Simulation summary

## NbC (niobium carbide) (space group #139), sulfur incorporated on the carbon sublattice, 6.25% S doping, +1.6% biaxial strain in the (001) plane
DFT-PBEsol results
density of states within about 0.4 eV of the Fermi level: 0.338 states/eV per atom